When LiAg2 (I4/mmm, no. 139) is calculated with PBEsol, the resistivity of a square wire of width 8 nm at 300 K is 11.2 micro-ohm cm. We ran r²SCAN+rVV10 on Cs2ZnSiTe4 (I-42m, no. 121) and found that its formation energy from the elements is -0.76 eV per atom. We ran r²SCAN+rVV10 on BaCa3Ti4O12 (Pm, no. 6) and found that its decomposition energy (negative if stable) is 35 meV per atom. We ran PBEsol on K2AcClF4 (P4/mmm, no. 123) and found that its PBEsol temperature derivative of pressure at constant volume and 300 K is 3.16 MPa/K and its adiabatic dT/dP at T = 300 K (DFT-PBEsol) is 17.2 K/GPa. We ran r²SCAN+rVV10 on KZnP (P6_3/mmc, no. 194) and found that its formation energy from the elements is -0.58 eV per atom. We ran r2SCAN on NbO2F (P3m1, no. 156) (remark: without LO-TO splitting) and found that its highest Γ-point phonon frequency is 881 cm^-1. When KCaI3 (Pnma, no. 62) is calculated with G₀W₀@r²SCAN (with r²SCAN's spin-orbit coupling added), the theoretical direct QP gap (G₀W₀+SOC) is 5.85 eV and the theoretical offset of the smallest direct gap above the band gap in G0W0 with SOC is 0.00 eV. When Ag6ZnGa (Fm-3m, no. 225) is calculated with PBEsol, Reuss's bound at 300 K, the BR (300 K, PBEsol) is 103 GPa. When InSnBr3 (R-3) is calculated with optB86b-vdW, the mass per unit volume is 4.57 g/cc. When MgZnSi2O6 (Pbca) is calculated with r2SCAN, the mass per unit volume is 3.72 g/cc, the decomposition energy (negative if stable) is 6 meV per atom and the E_coh is 5.73 eV per atom. We ran r2SCAN on LiReO4 (I4_1/a, no. 88) and found that its theoretical bandgap is 3.99 eV. When orthorhombic GeS (Pnma) is calculated with r²SCAN+D4, the formation energy from the elements is -0.28 eV per atom. In experiments on it, the formation enthalpy is -69 kJ/mol (orthorhombic). When TbNi2Pb (Fm-3m, no. 225) is calculated with r2SCAN (remark: 4f moments left out), the magnetic moment per atom is 0.00 μ_B/atom. We ran PBE on Mg3Hg2 (P4/mbm, no. 127) (wavelength: 250, thickness: 10) and found that its minimum plasma frequency over polarization directions is 6.73 eV, its spectral reflectance at 250 nm is 78 %, its −ε′/ε″ (250 nm) is 3.22, its lightness index L* is 92, its color coordinate a* is -2 and its b* is -3. We ran rev-vdW-DF2 on LiBH4 (I-4, no. 82) and found that its mass per unit volume is 0.71 g/cc and its decomposition energy (negative if stable) is 22 meV per atom. As measured, LiBH4 (Pnma) has a density of 0.67 g/cm³. We ran r²SCAN+rVV10 on AgGaSiTe4 (I-4, no. 82) and found that its theoretical bandgap is 0.47 eV.